CuZrF6·4H2O (P21/c, #14), neutral Va_{Cu} center, Cu-rich chemical potentials / r2SCAN+rVV10 / formation energy 3.02 eV
Ga2SiS (I-42d, #122), Va_{Ga} center / r2SCAN with HSE06 band edges (remark: further charges may be stable) / zero phonon line (hole capture at charge -2) 1.78 eV / relaxation energy (hole capture at charge -2) 0.43 eV / mean phonon energy (hole capture at charge -2) 18 meV / lower bound on the Huang Rhys factor (hole capture at charge -2) 23.6 / classical barrier to nonradiative capture (hole capture at charge -2) 1.05 eV / emission peak if radiative (hole capture at charge -2) 1.35 eV